1. TiNi3SiGe in P-6m2, at 6 GPa: PET-MAD-S 1.6 (machine-learned potential) volume 12.0 Å³ per atom
2. TiBi in P2$_1$3: GGA-PBEsol bulk modulus 98 GPa